* Ni3Sn-type UPt3, (0001) slab, slab thickness = 5.0 Å: r2SCAN surface energy 1.49 J/m²
* IrPtGe4 (space group I41/amd): PBEsol energy of formation -0.33 eV per atom
* As2 Ca2 Cs1 Rb1 (space group P4mm, #99): r2SCAN volume 36.3 Å³ per atom
* Al3 Cu1 Pt4 Sr2 (space group P-4m2, #115), neutral Al vacancy defect (4-fold site), 30-atom supercell, elemental reference states: MACE-MPA-0 (machine-learned potential) defect formation energy 1.77 eV
* Ag1 Au1 In1 (space group I4mm, #107), (1 1 0) slab, slab thickness = 15.2 Å: r2SCAN theoretical band gap 0.00 eV
* Cu1 Ni1 Sb2 Sr2 (space group P-6m2, #187), neutral Ni vacancy defect, supercell of 24 atoms: HSE12s (remark: doubtful) density of states within about 0.4 eV of the Fermi level 0.227 states/eV per atom
* Hf2 S4 Se1 Ta1 Te1 (space group Cm, #8): HSE06+D3(BJ) energy of formation -1.29 eV per atom
* Mg6CdZnS8 (space group P4/mmm), As substituting for S (next to 6 Mg), 1 in 16: MACE-MPA-0 (machine-learned potential) substitution energy 2.27 eV